DFT results

At the DFT-PBEsol level, rhombohedral In5NP4 in #160 (uniaxial [0001] strain of +1.5%) shows a lowest optical phonon at the zone centre (negative if imaginary) of 36.81 cm⁻¹.
According to PET-OMat-S+D3(BJ) (machine-learned potential), tetragonal SrGeN2 in #122 has a bulk modulus of 115 GPa.
At the DFT-PBEsol level, K2NaSb in F-43m shows a hole mass (harmonic mean over directions) of 0.301 m_e, a shear modulus (Hill average) of 8.37 GPa, a Young's modulus (Hill average) of 21.45 GPa, an elastic constant C11 of 23.37 GPa and an elastic constant C12 of 12.82 GPa.
At the r²SCAN+D4+SOC level, orthorhombic strontium mercury arsenide (Sr2HgAs2) in #36 shows a hole mass (harmonic mean over directions) of 0.192 m_e.
At the PET-OMat-S (machine-learned potential) level, trigonal hafnium vanadium gallium carbide (HfV3Ga2C2) in #156 shows a formation energy of -0.55 eV/atom.
At the PET-OMat-S+D3(BJ) (machine-learned potential) level, orthorhombic SnGeAs2Se2 in #52 shows a formation energy of -0.13 eV/atom.
At the mTASK level, tetragonal MgCdSi2As4 in #82 shows an electron effective mass of 0.29 m_e.
According to DFT-r2SCAN, In2Ga2PSb3 in P3m1 has a density of 5.335 g/cm³, a mean distance to the nearest neighbour of 2.652 Å, a lattice constant a of 4.360 Å, a lattice constant c of 14.47 Å and a mean distance from the P site to its 4 nearest neighbours of 2.585 Å.
At the PET-OMat-S (machine-learned potential) level, trigonal GePb2Te3 in #164 shows a formation energy of -0.29 eV/atom.
At the DFT-r2SCAN level, Ta2GeSi3 in Cm (on the lattice of W2GeSi3) shows an electron-phonon coupling constant λ of 0.259 and an electrons' mean free path at 300 K of 15.76 nm.
According to DFT-HSE06, PbGe in P63mc has a theoretical band gap of 0.00 eV.
At the DFT-PBEsol level, cubic nickel aluminum phosphide (NiAlP) in #216 (remark: without LO-TO splitting) shows a highest zone-center phonon of 321 cm-1.
According to r²SCAN+SOC, orthorhombic LaAgPt2Zn2 intermetallic in #66 (with the lattice vectors of LaAgPt2Al2) has a density of states within about 0.4 eV of the Fermi level of 0.461 states/eV per atom.
According to DFT-r2SCAN, Cu2AlBSe4 in I-4 (+3% uniaxial strain along [001], other dimensions held) has an energy relative to the unstrained cell of 6.382 meV/atom and a uniaxial stress, positive in tension of 3.494 GPa.
According to DFT-HSE06, cubic Ti3Sn intermetallic in #221 (uniaxial [111] strain of +1%) (remark: without LO-TO splitting) has a highest zone-center phonon of 261 cm-1.
According to r²SCAN+D3(BJ), trigonal NbBrCl in #156 (remark: doubtful: the cells may be in different spin or electronic states, so their differences needn't come from the stated change) has a formation energy of -1.10 eV/atom.